amorphous In-Ga-Zn-O (In:Ga:Zn = 1:2:1), Zn atom (neighbours O at 1.94, 1.96 and 2.01 Å; H at 1.78 Å; nearest metal In at 2.86 Å; 1.78 Å from the defect) at an O vacancy with one H 3.4 Å away (charge 0; as H on metal; the missing O was bonded to 1 In, 2 Ga and 1 Zn; the metals nearest to the vacant site are In at 1.8 Å, Zn at 2.0 Å, Ga at 2.5 Å, Ga at 3.2 Å and Ga at 3.3 Å) / HSE06 on r2SCAN geometries (remark: not checked against measurements; a learned potential made the glass; the isotropic part lacks core polarization; this form is never the stable one in HSE06) / a$_{iso}$(⁶⁷Zn): 26.6 MHz / smallest-magnitude principal value of the ⁶⁷Zn hyperfine tensor: 18.9 MHz / principal value of A(⁶⁷Zn) with the second-largest magnitude: 20.3 MHz / principal ⁶⁷Zn hyperfine coupling constant of largest magnitude: 40.7 MHz
amorphous Ga-Zn oxide (Ga:Zn = 2:1), Zn atom (neighbours O at 1.97, 1.97, 2.10 and 2.10 Å; nearest metal Ga at 2.84 Å; 3.76 Å from the defect) at an O vacancy holding one H (charge 0; as H on metal; the missing O was bonded to 2 Ga and 1 Zn; nearest metals Zn at 1.7 Å, Ga at 1.8 Å, Ga at 2.2 Å, Zn at 3.8 Å and Zn at 3.8 Å) / LAK on r2SCAN geometries (remark: not checked against measurements; a learned potential made the glass; the structure isn't a minimum in HSE06; it may ionize in a larger cell; the isotropic part lacks core polarization; this form is never the stable one in HSE06) / a$_{iso}$(⁶⁷Zn): 23.4 MHz / smallest-magnitude principal value of the ⁶⁷Zn hyperfine tensor: 22.1 MHz / principal value of A(⁶⁷Zn) with the second-largest magnitude: 22.8 MHz / principal ⁶⁷Zn hyperfine coupling constant of largest magnitude: 25.5 MHz